{"compound": "HfAs", "space_group": "Cmcm", "system": "(001) slab, film thickness 10.9 Å", "method": "HSE06", "workfunction [eV]": 2.98}
{"compound": "Sn₄Co", "space_group": "I4₁/acd", "system": "(110) slab, film thickness 4.3 Å", "method": "HSE06", "workfunction [eV]": 4.45}
{"compound": "CrThS₃", "space_group": "Pnma", "system": "(001) slab, film thickness 11.7 Å", "method": "r²SCAN", "remark": "not the ground state; doubtful", "workfunction [eV]": 4.08}
{"compound": "La2Rh2Pd", "space_group": "P4/mbm", "system": "(101) surface, 12.0 Å film", "method": "HSE06", "workfunction [eV]": 2.67}